DFT results

When a substrate-free film of 7 cation layers cut parallel to (001) from crystalline TiO2 of the α-PbO2 structure type (Pbcn) (indices defined for lattice constants 4.5, 5.5, 4.9 Å, nothing adsorbed) is calculated with r2SCAN on r2SCAN+rVV10 geometries (remark: not checked against measurements; these methods wrongly put other TiO2 phases below rutile), the energy relative to bulk rutile (P42/mnm) is 274.7 meV per cation and the bulk energy difference ΔE (parent crystal minus P42/mnm rutile) is -19.5 meV per cation.